Simulation summary

1. PdPtW (Imm2, orthorhombic), -1.2% equibiaxial strain in (001): DFT (PBEsol) longest distance from W to its first shell of neighbours 2.795 Å, strain normal to the (001) plane 0.885 %
2. W3NbSe8 (Imm2, orthorhombic): PBE+D3(BJ) longest distance from W to its first shell of neighbours 2.546 Å
3. ordered WS1.5Te0.5 (Imm2, orthorhombic): PBE+D3(BJ) longest distance from W to its first shell of neighbours 2.718 Å
4. ordered W0.25Mo0.75Ru3 (Pmm2, orthorhombic): DFT (PBEsol) longest distance from W to its first shell of neighbours 2.721 Å
5. WMo3N2 (Imm2), +3% biaxial strain in the (001) plane: DFT (PBEsol) longest distance from W to its first shell of neighbours 2.157 Å, strain normal to the (001) plane -4.433 %
6. ordered Hf0.5Ti0.5WO4 (Pm, monoclinic), -3% uniaxial strain parallel to [010]: DFT (PBEsol) longest distance from W to its first shell of neighbours 2.069 Å, mean transverse strain 0.918 %
7. ordered W0.5Mo0.5C (Pmm2, orthorhombic), -1.6% uniaxial strain parallel to [010]: r2SCAN meta-GGA longest distance from W to its first shell of neighbours 2.195 Å, mean transverse strain 0.360 %
8. ordered Mo0.5W0.5Te2 (C2/m, monoclinic), +3.6% uniaxial strain parallel to [010]: rev-vdW-DF2 longest distance from W to its first shell of neighbours 2.754 Å, mean transverse strain -0.778 %
9. WGeSi2O8 (C2/m), -0.5% uniaxial strain along [010]: DFT (PBEsol) longest distance from W to its first shell of neighbours 1.973 Å, mean transverse strain 0.155 %
10. ordered W0.5Mo0.5 (Ama2, orthorhombic), -1.2% uniaxial strain parallel to [010]: r2SCAN meta-GGA longest distance from W to its first shell of neighbours 3.099 Å, mean transverse strain 0.417 %
11. WTi2Ge6 (C222, orthorhombic), -1.5% equibiaxial strain in (001): r2SCAN meta-GGA longest distance from W to its first shell of neighbours 2.788 Å, strain normal to the (001) plane 0.488 %
12. TiWO5 (Amm2), +3.6% biaxial strain in the (001) plane: DFT (PBEsol) longest distance from W to its first shell of neighbours 1.984 Å, strain normal to the (001) plane -2.042 %